{"compound": "Al2S3 (aluminum sulfide)", "space_group": "Cc", "system": "N_S defect (site 3 of 3), 1-in-18 replacement", "method": "DFT (PBE)", "unit-cell parameter a [angstrom]": 11.40, "unit-cell parameter b [angstrom]": 6.494, "lattice constant c [angstrom]": 7.047, "average nearest-neighbor distance at the 2-coordinate dopant site [angstrom]": 1.802, "change in cell volume per atom [%]": -1.383}
{"compound": "HfGeSi4N8", "space_group": "Pm", "method": "PET-OMat-S (machine-learned potential)", "formation enthalpy [eV/atom]": -0.94}